Calculated properties

Compound & Case & Theory & Remark & Vertical level above valence band of monolayer WS2 (charge +1 to +2) [eV] & Relaxation energy after the vertical transition (charge +1 to +2) [eV] & Mass-weighted displacement ΔQ between the charge states (+2/+1) [amu^½ Å] \\
\hline
near-interface V_O, amorphous HfO2 on 1L WS2 & 5.2 Å deep in the a-HfO2 layer measured from interface 1, bonded to 4 Hf & HSE06+D3(BJ) & one site in one model; one charge is only metastable; includes a wider rearrangement of the stack; not converged with the cell's size; a lower structure may be missing; this method missed its lab check; includes rebonding & 0.75 & 3.09 & 40.0 \\